Computed values

When substitutional Cl (Cl_Cu) in copper (space group Fm-3m, no. 225) (periodic simulation cell of 108 sites) is calculated with r2SCAN meta-GGA (remark: so small an offset may be numerical), the displacement of Cl off the lattice site is 0.04 Å.